Simulation summary

When the (110) surface of Y2ZnAl (P4/mmm) (7.5 Å film) is calculated with r²SCAN, the near-Fermi-level density of states (DOS, window half-width ≈ 0.2 eV) is 0.719 states/eV per atom. We ran r²SCAN on the (110) face of CrPd3Ti4 (P4/mmm, No. 123) (slab thickness = 10.3 Å) and found that its near-Fermi-level density of states (DOS, window half-width ≈ 0.2 eV) is 0.870 states/eV per atom, its spin polarisation near the Fermi level is 8.68 % and its maximum atom-resolved spin moment is 3.159 Bohr magnetons. We ran r²SCAN+SOC on CNTa2 (P-6m2, No. 187) and found that its near-Fermi-level density of states (DOS, window half-width ≈ 0.2 eV) is 0.514 states/eV per atom. When L12 GaPu3 is calculated with GGA-PBEsol (remark: not the ground state), the near-Fermi-level density of states (DOS, window half-width ≈ 0.2 eV) is 3.125 states/eV per atom, the average electron speed at the Fermi level is 1.172 10⁵ m/s, the spin polarisation near the Fermi level is 73.70 % and the maximum atom-resolved spin moment is 4.986 Bohr magnetons.